Compound	Symmetry	Case	Theory	Result
TiWCo2Si2	I-42d, #122	no spin	r2SCAN	cell volume per atom 14 Å³/atom
Rb2NaScF6	Fm-3m, #225	-	r2SCAN0	theoretical bandgap energy 10.8 eV
YScPd	P-62m, #189	-	r2SCAN	formation energy per atom -0.6 eV per atom
brownmillerite Sr2ScGaO5	-	-	r2SCAN	net magnetization 0.0 μ_B/atom